Calculated properties

We ran HSE06 on the Si_N–Hf_Si pair in β-Si3N4 (charge 0, spin 1/2, on the N site with 3 Si at a mean 1.74 Å, about C1 symmetry, nucleus: Si with 3 N at 1.71 to 1.88 Å and 1 Si at 2.34 Å, 2.34 Å from the atom with the most spin) (remark: the isotropic part lacks core polarization) and found that its Si-29 contact hyperfine constant is 1.49 MHz and its anisotropic HF interaction constant b for ²⁹Si (defined by A∥ = a + 2b) is -8.69 MHz.
We ran CCSD(T)//ωB97X-D3(BJ) on the gas-phase dissociative electron attachment e⁻ + Zr(NMe2)(OH)3 → Zr(NMe2)(OH)2⁻ + OH (remark: not checked against measurements) and found that its thermochemical reaction threshold ΔE(0 K) is 4.99 eV.